With GGA-PBEsol, we obtain for I₈NaRb₃ (#8) an average nearest-neighbor distance at the 8-coordinate Na site of 3.557 Å.
With r²SCAN, we obtain for Li₂Na₂O₄Pt (#12) an average nearest-neighbor distance at the 8-coordinate Na site of 2.576 Å.